First-principles data

* alpha-PbO2-type tin dioxide: HSE12s onset of strong absorption (10 per μm) 5.253 eV, reflectance at 589 nm 9.841 %, refractive index at 589 nm 1.914, extinction coefficient at 589 nm 0.000, refractive index at 193 nm 2.148, extinction coefficient at 193 nm 0.318; vs lab value: SnO2 (P42/mnm): refractive index 2.09 (at 589 nm)
* Br₆Ge₂Sn (C2/m): Hartree-Fock onset of strong absorption (10 per μm) 8.889 eV, reflectance at 589 nm 9.499 %, refractive index at 589 nm 1.891, extinction coefficient at 589 nm 0.000, refractive index at 193 nm 2.141, extinction coefficient at 193 nm 0.000
* SnGe2SiSe8 (P-4): DFT (r2SCAN) onset of strong absorption (10 per μm) 2.466 eV, reflectance at 589 nm 26.66 %, refractive index at 589 nm 3.135, extinction coefficient at 589 nm 0.022, refractive index at 193 nm 1.919, extinction coefficient at 193 nm 1.874
* tetragonal indium monotelluride, uniaxial strain ε = +0.8% along [001]: hybrid DFT (HSE06) onset of strong absorption (10 per μm) 1.962 eV, reflectance at 589 nm 40.20 %, refractive index at 589 nm 4.382, extinction coefficient at 589 nm 0.587, refractive index at 193 nm 1.121, extinction coefficient at 193 nm 2.219
* yttrium scandate (Pnma), uniaxial strain ε = +1% along [100]: hybrid DFT (HSE06) onset of strong absorption (10 per μm) 6.618 eV, reflectance at 589 nm 11.23 %, refractive index at 589 nm 2.008, extinction coefficient at 589 nm 0.000, refractive index at 193 nm 2.708, extinction coefficient at 193 nm 0.038
* OsO4 (C2/c), at 1.5 GPa: rev-vdW-DF2 onset of strong absorption (10 per μm) 3.179 eV, reflectance at 589 nm 20.72 %, refractive index at 589 nm 2.671, extinction coefficient at 589 nm 0.000, refractive index at 193 nm 1.726, extinction coefficient at 193 nm 1.374
* MgCd3SeTe3 (P3m1), -3.6% biaxial strain in the (0001) plane: HSEsol onset of strong absorption (10 per μm) 3.062 eV, reflectance at 589 nm 21.77 %, refractive index at 589 nm 2.745, extinction coefficient at 589 nm 0.102, refractive index at 193 nm 1.892, extinction coefficient at 193 nm 2.093
* strontium zirconium titanium oxide Sr₂ZrTiO₆ (P4/mmm): evGW0@PBEsol onset of strong absorption (10 per μm) 5.328 eV, reflectance at 589 nm 11.81 %, refractive index at 589 nm 2.047, extinction coefficient at 589 nm 0.000, refractive index at 193 nm 2.483, extinction coefficient at 193 nm 1.194
* barium zirconate (I4/mcm): DFT (PBEsol) onset of strong absorption (10 per μm) 4.082 eV, reflectance at 589 nm 16.04 %, refractive index at 589 nm 2.336, extinction coefficient at 589 nm 0.000, refractive index at 193 nm 2.263, extinction coefficient at 193 nm 1.808
* scandium silver indium sulfide ScAg₂InS₄ (P2/m): DFT (PBEsol) onset of strong absorption (10 per μm) 2.363 eV, reflectance at 589 nm 29.48 %, refractive index at 589 nm 3.334, extinction coefficient at 589 nm 0.355, refractive index at 193 nm 1.577, extinction coefficient at 193 nm 1.738
* indium gallium aluminum arsenide In₂Ga₂Al₃As₇ (R3m), keeping the In₂Ga₂Al₃P₇ lattice: hybrid DFT (HSE06) onset of strong absorption (10 per μm) 3.038 eV, reflectance at 589 nm 29.66 %, refractive index at 589 nm 3.389, extinction coefficient at 589 nm 0.082, refractive index at 193 nm 2.026, extinction coefficient at 193 nm 3.097
* WO3 (P6322): hybrid DFT (HSE06) onset of strong absorption (10 per μm) 3.051 eV, reflectance at 589 nm 24.05 %, refractive index at 589 nm 2.925, extinction coefficient at 589 nm 0.000, refractive index at 193 nm 1.112, extinction coefficient at 193 nm 1.842; vs lab value: WO3 (P21/c): refractive index 2.3
* rhombohedral lanthanum aluminate, strained +4.5% in shear between [0001] and [112̄0]: TASK onset of strong absorption (10 per μm) 5.996 eV, reflectance at 589 nm 10.72 %, refractive index at 589 nm 1.974, extinction coefficient at 589 nm 0.000, refractive index at 193 nm 2.598, extinction coefficient at 193 nm 0.409; vs lab value: unstrained LaAlO3 (R-3c): refractive index 2 (single crystal, at 611 nm)
* RbNiO6I (P312), at 1.5 GPa: DFT (PBEsol) onset of strong absorption (10 per μm) 1.563 eV, reflectance at 589 nm 22.04 %, refractive index at 589 nm 2.501, extinction coefficient at 589 nm 0.758, refractive index at 193 nm 1.261, extinction coefficient at 193 nm 0.165
* BeS₃TeZn₃ (R3m): hybrid DFT (HSE06) onset of strong absorption (10 per μm) 4.187 eV, reflectance at 589 nm 18.49 %, refractive index at 589 nm 2.509, extinction coefficient at 589 nm 0.000, refractive index at 193 nm 3.410, extinction coefficient at 193 nm 1.901
* barium strontium thallium iodide BaSrTl₂I₆ (R3), uniaxial strain ε = +4.5% along [0001]: DFT (PBEsol) onset of strong absorption (10 per μm) 3.589 eV, reflectance at 589 nm 15.38 %, refractive index at 589 nm 2.290, extinction coefficient at 589 nm 0.000, refractive index at 193 nm 1.381, extinction coefficient at 193 nm 1.390
* stannite copper zinc silicon sulfide: DFT (PBEsol) onset of strong absorption (10 per μm) 2.482 eV, reflectance at 589 nm 28.36 %, refractive index at 589 nm 3.263, extinction coefficient at 589 nm 0.218, refractive index at 193 nm 2.520, extinction coefficient at 193 nm 1.875
* Au₄Hf₂SSe₅ (Pm): DFT (r2SCAN) (remark: doubtful: so small a gap may close between the k-points) onset of strong absorption (10 per μm) 1.661 eV, reflectance at 589 nm 40.76 %, refractive index at 589 nm 4.014, extinction coefficient at 589 nm 1.401, refractive index at 193 nm 1.844, extinction coefficient at 193 nm 1.586
* cesium hexafluoroscandate (Fm3̄m), keeping the Rb₃ScF₆ lattice: DFT (r2SCAN) onset of strong absorption (10 per μm) 8.466 eV, reflectance at 589 nm 5.020 %, refractive index at 589 nm 1.577, extinction coefficient at 589 nm 0.000, refractive index at 193 nm 1.739, extinction coefficient at 193 nm 0.000
* BeCu₂GeS₄ (I4̄): DFT (PBEsol) onset of strong absorption (10 per μm) 1.715 eV, reflectance at 589 nm 30.70 %, refractive index at 589 nm 2.972, extinction coefficient at 589 nm 1.173, refractive index at 193 nm 2.508, extinction coefficient at 193 nm 1.682
* calcium tin sulfide CaSn₂S₃ (P3̄m1), at 1.5 GPa: DFT (r2SCAN) onset of strong absorption (10 per μm) 2.019 eV, reflectance at 589 nm 38.29 %, refractive index at 589 nm 4.168, extinction coefficient at 589 nm 0.554, refractive index at 193 nm 1.143, extinction coefficient at 193 nm 2.054
* LuBiC3N6 (R3): mTASK onset of strong absorption (10 per μm) 4.253 eV, reflectance at 589 nm 11.61 %, refractive index at 589 nm 2.034, extinction coefficient at 589 nm 0.000, refractive index at 193 nm 1.782, extinction coefficient at 193 nm 0.985
* cobalt chromium gallium oxide Co₂CrGaO₆ (R3), (0001) in-plane biaxial strain of -0.8%: HSE03 onset of strong absorption (10 per μm) 2.642 eV, reflectance at 589 nm 32.73 %, refractive index at 589 nm 3.674, extinction coefficient at 589 nm 0.000, refractive index at 193 nm 2.358, extinction coefficient at 193 nm 1.264
* lanthanum molybdenum nitride LaMoN₃ (Ama2), keeping the YMoN₃ lattice: evGW0@r²SCAN onset of strong absorption (10 per μm) 3.122 eV, reflectance at 589 nm 24.70 %, refractive index at 589 nm 2.976, extinction coefficient at 589 nm 0.000, refractive index at 193 nm 2.297, extinction coefficient at 193 nm 1.725